I2OTa (space group C2/m), two-dimensional structure, 2 ML
functional: HSE06+D3
ionization potential: 5.60 eV

CdClI, two-dimensional structure
functional: DFT-HSE06
ionization potential: 7.14 eV

O3Rb (space group P21/c), (001) surface plane, 3.7 Å slab
functional: DFT-PBEsol
ionization potential: 3.99 eV

K2S3 (space group Cmc21), (100) surface plane, 3.6 Å slab
functional: DFT-r2SCAN
ionization potential: 4.93 eV

GdNbO4 (space group C2/c), (010) surface, 11.0 Å film
functional: DFT-HSE06
ionization potential: 8.06 eV

GaB4As5 (space group Imm2), (100) surface, 6.9 Å film
functional: LAK
ionization potential: 5.48 eV

Cl5Cs2Ni (space group I4mm), (100) surface plane, 18.0 Å slab
functional: HISS
ionization potential: 7.96 eV

AsGa3InSb3 (space group R3m), (11-20) surface plane, 8.6 Å slab
functional: DFT-PBEsol
ionization potential: 4.67 eV